First-principles data

When a Se-for-S substitution (site 1 of 3) in enargite-type Cu3PS4 (substitution level 1/16) is calculated with r2SCAN+D3(BJ)-ATM, the substitution energy E_sub is 0.57 eV.
We ran PBEsol on a Sb-for-Ti substitution in hexagonal AlNTi2 (P63/mmc) (substitution level 1/16) and found that its substitution energy E_sub is 4.55 eV.
We ran r2SCAN-L on a Ge-for-Si substitution (site 1 of 6) in triclinic As2PtSi3 (P1) (substitution level 1/18) (remark: doubtful: it includes the strain energy of another functional's geometry) and found that its substitution energy E_sub is 0.19 eV.
We ran AM05 on a Pb-for-Te substitution (site 1 of 5) in rhombohedral Ga7Te10 (R32) (substitution level 1/20) (remark: doubtful: it includes the strain energy of another functional's geometry) and found that its substitution energy E_sub is 1.70 eV.
We ran PET-OMAD-S (machine-learned potential) on a Ge-for-In substitution (site 1 of 3) in hexagonal In2Pt3 (P63/mmc) (substitution level 1/16) and found that its substitution energy E_sub is 0.31 eV.
When an Au-for-Si substitution in cubic BaSi2 (substitution level 1/16) is calculated with optB88-vdW (remark: doubtful: it includes the strain energy of another functional's geometry), the substitution energy E_sub is -1.04 eV.
When a Sb-for-S substitution in orthorhombic CoNa2S2 (Ibam) (substitution level 1/12) is calculated with LDA (remark: doubtful: it includes the strain energy of another functional's geometry), the substitution energy E_sub is 1.89 eV.
We ran WC on In substituting for Sn in NbNi2Sn (Fm-3m) (1 in 8) (remark: doubtful: it includes the strain energy of another functional's geometry) and found that its substitution energy E_sub is -0.08 eV.
We ran PBEsol on a Mg-for-Au substitution in cubic Au3NbTe4 (P-43m) (substitution level 1/12) and found that its substitution energy E_sub is -0.21 eV.
When a Zn-for-Ga substitution (site 3 of 4) in rhombohedral AlGa4PSb4 (R3m) (substitution level 1/12) is calculated with r2SCAN+SOC (remark: doubtful: it includes the strain energy of another functional's geometry), the substitution energy E_sub is 0.43 eV.
We ran rVV10 on a Cl-for-F substitution (site 1 of 3) in monoclinic Au2F8Mg (C2/m) (substitution level 1/24) and found that its substitution energy E_sub is 1.61 eV.
We ran HSE06 on Sn substituting for Zn in stannite Cu2ZnSiTe4 (I-42m) (1 in 4) (remark: doubtful: it includes the strain energy of another functional's geometry) and found that its substitution energy E_sub is 1.94 eV.
We ran PET-MAD-S 1.6 (machine-learned potential) on a Sb-for-Se substitution (site 7 of 8) in triclinic MoSe8Ta2W (P1) (substitution level 1/16) (remark: doubtful: it includes the strain energy of another functional's geometry) and found that its substitution energy E_sub is 2.14 eV.
We ran HSE06 on a Mg-for-Cd substitution in tetragonal CdIn2O4 (I41/amd) (substitution level 1/4) and found that its substitution energy E_sub is -2.91 eV.
When an Ag-for-Zn substitution in monoclinic Gd2O4Zn (C2/m) (substitution level 1/4) is calculated with r²SCAN, the substitution energy E_sub is 3.18 eV.
When a Lu-for-Y substitution in tetragonal CrMnSi2Y (I-4m2) (substitution level 1/5) is calculated with PBEsol, the substitution energy E_sub is 0.16 eV.